strontium zirconium oxide [Pnma], (101) slab
functional: PBEsol
surface energy: 1.18 J/m2

Bi₅Au₃Sb [P31m], (0001) slab
functional: r²SCAN+D4
surface energy: 0.45 J/m2

Pt3Rh2Se10 [P-3m1], (0001) surface
functional: r²SCAN+rVV10
surface energy: 0.21 J/m2

RhNbSi [Pnma], (013) slab
functional: r²SCAN
surface energy: 2.64 J/m2

Sn₃Ca₅O [I4/mcm], (100) slab
functional: r²SCAN
surface energy: 0.64 J/m2

Ga₂Cu₅Pd [P4̄m2], (100) slab
functional: r²SCAN
surface energy: 1.52 J/m2

AlFe₃Sc₂ [P6₃/mmc], (101̄2) slab
functional: r²SCAN
surface energy: 1.85 J/m2

Co₄Mn₃Ge [Im3̄m], (110) slab
functional: r²SCAN
surface energy: 2.23 J/m2

Pt₄B₃ [C2/c], (101) slab
functional: r²SCAN
surface energy: 1.14 J/m2

CuBa₂O₂Br [R3̄m], (101̄4) slab
functional: r²SCAN
surface energy: 0.39 J/m2

CoFe₂Lu [R3̄m], (112̄6) slab
functional: r²SCAN
surface energy: 1.99 J/m2

Al₂CoMn [I4/mmm], (101) slab
functional: r²SCAN
surface energy: 1.86 J/m2

Sn5W8O22 [P63/m], (10-10) surface
functional: r²SCAN
surface energy: 0.62 J/m2

Pd₄Se [P4̄2₁c], (212) slab
functional: r²SCAN
surface energy: 1.22 J/m2

Ru₃V₂Ge₂ [R3m], (112̄0) slab
functional: r²SCAN
surface energy: 2.27 J/m2

TcCu₈Ag₁₆P₇Se₃₂ [P1], (001) slab
functional: r²SCAN
surface energy: 0.32 J/m2